Calculated properties

crystal & space group & theory & result \\
\hline
HfZr4 & Immm & TM & density of states within about 0.2 eV of the Fermi energy 0.884 states/eV per atom \\
AuB & P4/nmm & DFT-PBEsol & density of states within about 0.2 eV of the Fermi energy 0.313 states/eV per atom; average vF 6.119 10⁵ m/s; direction-averaged Drude plasma frequency 5.641 eV; Drude plasma frequency for light polarized in the basal plane 5.011 eV; c-axis Drude plasma frequency 6.725 eV; product of resistivity and electron mean free path, averaged over directions 11.47 10⁻¹⁶ Ω m² \\